Within GFN1-xTB (tight binding), Sn3Ge [P-4m2] is found to have a mixing enthalpy (reference states: Ge and Sn, both in space group Fd-3m) of -182.1 meV/atom.